Calculated properties

Task: estimate the r2SCAN result for Mg2NiH4 (C2/c).
Answer: stiffness coefficient c$_{46}$ 1.3 GPa